Simulation summary

Compound; Symmetry; System; Theory; V/N [A^3/atom]
K3SiBr7; P4/mbm; -; r2SCAN meta-GGA; 32.8
Cr4Ru; I4/m; (100) plane strained biaxially by -1%; r2SCAN meta-GGA; 11.6